[r²SCAN+U+rVV10] RbCu2NiCl8 (rubidium copper nickel chloride) in P-3: closest Cu–Cl contact distance = 2.18 Å, closest Ni–Cl contact distance = 2.37 Å, closest Rb–Cl contact distance = 3.42 Å
[DFT-HSE06] Ra2NdPtO6 in Fm-3m (remark: 4f levels left out): calculated band gap Eg = 0.0 eV
[r²SCAN+rVV10] C30H32N2O2S2Si2 in P-1: number of electrons in occupied 2p states per C atom = 2.9, centroid of the occupied C 2p PDOS (E_VBM = 0) = -5.01 eV, number of electrons in occupied 2p states per O atom = 4.1, centroid of the occupied O 2p PDOS (E_VBM = 0) = -5.09 eV, number of electrons in occupied 3p states per S atom = 3.7, centroid of the occupied S 3p PDOS (E_VBM = 0) = -4.13 eV
[DFT-r2SCAN] Li4FeN2 (lithium iron nitride) in P-1: elastic constant C45 = 3.8 GPa, elastic constant C46 = 8.5 GPa, elastic constant C56 = -2.6 GPa
[r²SCAN+U] NaBiMnF6 (sodium bismuth manganese fluoride) in P-31c: formation enthalpy = -2.8 eV per atom
[DFT-r2SCAN] Na2HfSi4O11 in C2/c: formation enthalpy = -3.0 eV per atom
[r²SCAN+rVV10] NaSCN·2H2O in C2/c: average net Bader charge per Na atom = 0.89 e, average net Bader charge per C atom = 0.55 e, average net Bader charge per O atom = -1.24 e, average net Bader charge per N atom = -1.45 e, average net Bader charge per H atom = 0.60 e, average net Bader charge per S atom = 0.10 e
[r²SCAN+U] CaNiAs2O7 in P21/c: spacing between the uppermost valence band and the next one of like spin = 0.00 eV
[r²SCAN+U] SrTi2Nb2O6 in P4/mmm: resistivity × MFP, worst axis = 142 ×10⁻¹⁶ Ω m²
[DFT-r2SCAN] Ba2PdPt4As3 (barium palladium platinum arsenide) in P-4m2: ε″ (interband, 0.5 eV) = 42, ε″ (interband, 0.75 eV) = 25, ε″ (interband, 1 eV) = 19, ε″ (interband, 1.25 eV) = 15, ε″ (interband, 1.5 eV) = 19, ε″ (interband, 2 eV) = 11
[DFT-r2SCAN] BaMnIrP2 (barium manganese iridium phosphide) in I-4m2: T_MFA = 629 K, Curie-Weiss temperature θCW = -847 K
[r²SCAN+rVV10 shifted to the HSE06 gap] C10H22MgO2 in C2/c: refractive index extrapolated to infinite wavelength = 1.60, electronic dielectric constant = 2.56, index of refraction n for 589 nm light = 1.62, long-wavelength refractive-index anisotropy = 0.030, refractive-index anisotropy at 589 nm = 0.037, V-number = 43
[DFT-r2SCAN] intermetallic Nb3WMo8 in Immm: energy width ΔE of the hyperbolic window = 0.00 eV, mean imaginary part of the interband dielectric function from 800 to 2500 nm = 32
[DFT-r2SCAN] intermetallic Sc2Zr3Rh2 in C2/m: avg. Bader vol. (Sc) = 13.6 Å3, avg. Bader vol. (Zr) = 20.6 Å3, avg. Bader vol. (Rh) = 28.9 Å3
[DFT-r2SCAN] Ca2InSnN (calcium indium tin nitride) in P4/mmm: energy width ΔE of the hyperbolic window = 0.00 eV, mean imaginary part of the interband dielectric function from 800 to 2500 nm = 14
[r²SCAN with spin–orbit coupling] Rb3Tl3PbCl8 in R-3m: valence-band spin splitting = 0.00 meV, valence-band spin-splitting constant = 0.00 eV Å, conduction-band spin splitting = 0.00 meV, conduction-band spin-splitting coefficient α = 0.00 eV Å